formula & case & theory & remark & segregation energy from an interstitial site in bulk Ir (negative if bound) (most stable site) [eV] \\
\hline
C at the Σ9 (221)[1-10] symmetric tilt grain boundary in fcc Ir & one solute atom per 0.89 nm² & DFT (PBEsol) & the same calculation in r2SCAN missed its lab check & -1.71 \\